Computed values

formula; space group; case; theory; remark; result; expt.
BaCaNb2O6; P4/mmm, no. 123; (001) plane strained biaxially by -1%; PET-OMat-S (machine-learned potential); -; "energy relative to the unstrained structure 3.238 meV atom⁻¹; half-trace of the in-plane stress tensor (compression negative) -3.829 GPa"; -
SrMn2As2; P-3m1; -1.6% biaxial strain in the (0001) plane; BLYP; -; total magnetic moment per atom 0.00 μB/atom; -
H4MgO2Cl2; C2/m, no. 12; -; PBE; -; calculated minimum direct band gap 5.430 eV; -
VSnS3Se; P3m1, no. 156; -; PBE+D3(BJ); -; "length of lattice vector a 3.513 Å; length of lattice vector c 11.53 Å; crystallographic density D_x 4.644 g/cm3; mean nearest-neighbour (NN) spacing 2.499 Å; min. Se–1NN distance 2.657 Å; d_max from Se to its first coordination shell 2.657 Å"; -
LuF3; P-3m1, no. 164; +2.4% (0001) biaxial strain, out-of-plane dimension fixed; PBE; -; average electron effective mass 0.52 mₑ; -
Sr3AsSb; Pm-3m, no. 221; 1 GPa; PBEsol; -; volume 37.0 Å^3/atom; -
AgBiO2; R-3m, no. 166; -; r2SCAN; doubtful: it includes the strain energy of another functional's geometry; E − E(P4mm) -146.9 meV atom⁻¹; -
Ta2NbGe3Si3; C2, no. 5; +0.5% strain applied along the [100] axis; PBEsol; -; "near-Fermi-level density of states (DOS, window half-width ≈ 0.2 eV) 0.368 states/eV per atom; energy relative to the unstrained structure 0.333 meV atom⁻¹; longitudinal stress in uniaxial tension (+) or compression (−) 1.522 GPa"; -
Co2RuSi; Fm-3m; -; LDA; doubtful: the cell is unstable against strain in DFT; "elastic modulus C11 120.0 GPa; elastic modulus C12 336.5 GPa; elastic modulus C44 -329.3 GPa"; -
MnZnTi2O6; R3, no. 146; shear strain of +2.25% between the [1-100] and [11-20] directions; PBEsol+U; -; largest single-site spin moment (m_max) 4.595 μB; -
InTe; Fm-3m, no. 225; -2% strain applied along the [001] axis; PBE; -; "crystallographic density D_x 6.554 g/cm3; mean nearest-neighbour (NN) spacing 3.081 Å; min. In–1NN distance 3.081 Å; d_max from In to its first coordination shell 3.157 Å; mean ε_trans 0.443 %"; unstrained InTe (tetragonal, I4/mcm): density = 6.29 g/cm³
Fe6CoPdNi2; P4mm; +1.5% uniaxial strain along [100]; PBEsol; -; volume 11.5 Å^3/atom; -
Ga3Al3AsP5; P1, no. 1; -; SCAN; doubtful: it includes the strain energy of another functional's geometry; ΔE_f -0.58 eV per atom; -
LaScAl2O6; P21/c, no. 14; -; SevenNet-0+D3(BJ) (machine-learned potential); -; softest optical mode frequency at q = 0 (negative if unstable) -59.79 cm^-1; -
Hf6AlSiC4; P-6m2, no. 187; -; TPSS; doubtful: it includes the strain energy of another functional's geometry; ΔE_f -0.95 eV per atom; -
Mo3ReS8; Pmm2, no. 25; +1.6% (010) biaxial strain, out-of-plane dimension fixed; rev-vdW-DF2; -; "near-Fermi-level density of states (DOS, window half-width ≈ 0.4 eV) 0.308 states/eV per atom; energy relative to the unstrained structure 5.840 meV atom⁻¹; half-trace of the in-plane stress tensor (compression negative) 3.296 GPa"; -